We ran PBEsol + transition-state theory with r2SCAN vibrations on a copper adatom on the (110) face of fcc copper (ideal truncation of the bulk crystal) (remark: the same calculation in r2SCAN missed its lab check) and found that its decimal logarithm of the defect diffusivity in cm²/s for surface migration along [-110] at 300 °C is -5.1, its log10 surface mass diffusivity δD [cm³/s], [-110] direction, 100 °C is -19.7, its log10 surface mass diffusivity δD [cm³/s], [-110] direction, 300 °C is -16.2 and its log10 surface mass diffusivity δD [cm³/s], [-110] direction, 400 °C is -15.2.

We ran rev-vdW-DF2//PBE0-D3(BJ) on the gas-phase reaction W(C6H6)2 → W(C6H6) + C6H6 (remark: not checked against measurements; a ground state's spin is unsure) and found that its ΔH_rxn at 298 K is 390.3 kJ mol⁻¹.

When a surface O atom (bonded to Si, and to Zr of the adsorbate; 0.6 Å below the adsorbate-free surface's top heavy atom) beside reacted Zr(NEtMe)4 (split into C9H24N3Zr (on O and Si) and C3H8N (on Si)) on dried amorphous SiO₂ surface with strained, exposed Si and a free OH density of 1.4 nm⁻² (surface concentration Γ = 0.69 nm⁻²) is calculated with HSE06 ΔSCF on r2SCAN+rVV10 geometries (remark: its lab check passed, but had no case like this; one small patch, and a learned potential made the glass; the surface is metastable, as it has a lower form; other products may be lower), the O 1s core ionization energy (relative to the vacuum level of the surface with no adsorbate, calibrated using one experimental peak) is 535.90 eV and the ΔBE(O 1s) vs. the substrate peak is -2.26 eV.

We ran DFT-PBEsol on wurtzite AlN with B on 25% of the cation sites, with the dopants filling adjacent basal planes in turn (stress-free, Al36B12N48 cell) (remark: the same calculation in r2SCAN+rVV10 missed its lab check) and found that its in-plane optical dielectric constant (perpendicular to c) is 4.64 and its electronic dielectric constant along [0001] is 4.73.

We ran ωB97M-V/SMD//B3LYP-D4 on the aqueous reaction H2O + W(O)2(OH)(OW(O)2(OH)) → W(O)2(OH)2 + W(O)2(OH)2 (undissociated molecules at 1 mol/L in pure water, no explicit solvent) (remark: checked against only a few measurements) and found that its G(products) − G(reactants) at 25 °C is 1.2 kJ mol⁻¹ and its electronic energy difference ΔE_el (products minus reactants) is 19.2 kJ mol⁻¹.

We ran DFT-r2SCAN on Fe migration by the vacancy mechanism in wurtzite GaN (P63mc) (path: the lowest for long-range travel within one plane, on Ga's site, paired with a vacancy of Ga, charge -3) (remark: a rival form or path lies close; not checked against measurements) and found that its migration volume (positive if pressure raises the barrier) is -2.8 Å^3.

When gaseous TaEtCl2 (name: dichloro(ethyl)tantalum) is calculated with ωB97M-V//ωB97X-D3(BJ) (remark: a ground state's spin is unsure), the Ta 5d weight in the hole orbital created by vertical ionization is 88 %, the Cl 3p weight in the hole orbital created by vertical ionization is 4 % and the r_rms of the orbital vacated on vertical ionisation is 1.4 Å.

We ran DFT-HSE06 on a Si atom (bonded to 1 H at 1.48 Å, 1 O at 1.65 Å and 2 Si at 2.34 Å; 0.5 Å into the Si from the Si/SiO2 interface at the channel's upper face) in a stack of La-doped HfO₂/SiO₂ dielectric stack on the (001) surface of silicon (remark: one small model of the interface) and found that its IAO-derived net atomic charge q(Si) in the ground state is 0.68 e.

When an O atom (bonded to 1 In, 1 Ga and 2 Zn at 1.88 to 2.23 Å) in amorphous InGaZnO4 (cooled at 3 K/ps) (defect-free, quenched sample 1) is calculated with LAK on r2SCAN geometries (remark: such values missed their lab check; a learned potential made the glass), the ¹⁷O quadrupole coupling constant (C_Q) is -2.20 MHz.

When the fifth transition state in the aqueous cleavage of the Si-N bond of Si(NH2)3-NH2 (a cluster model of silicon nitride) by H3PO4 with H3O⁺ (3 further explicit waters, etchant at 1 mol/L, its parts already together, associative path; at this point: Si-N breaks) is calculated with B3LYP-D4/C-PCM, the Si–N_LG distance (LG: leaving group) is 2.966 Å and the imaginary-mode frequency ν_i (magnitude) is 121 cm^-1.

When a peroxide defect formed by hole self-trapping (charge state +2) in amorphous In-Ga-Zn-O (In:Ga:Zn = 4:1:1) is calculated with DFT-HSE06 (remark: a learned potential made the glass; not checked against measurements, and a related check on crystals missed), the SD of ε(+2/0) over sites at the valence band top is 0.08 eV and the site-to-site spread (1σ) in the +2/0 transition level above E_v for sites at the top of the valence band is 0.09 eV.

When a layer of adsorbed NH₂ on the Si-terminated PtSi(011) slab (axes labelled so that b < a < c) (A = 1.58 nm²) is calculated with rev-vdW-DF2 (remark: the surface itself rearranges), the surface work function at 10.1 adsorbates/nm² is 2.90 eV and the mean Bader charge per adsorbate at 10.1 per nm² is -0.72 e.